a constant relaxation time in r2SCAN with spin-orbit coupling run on TiRuRhIn in R-3m, temperature: 300 finished: Seebeck coefficient α (no doping, 300 K) = -5 uV/K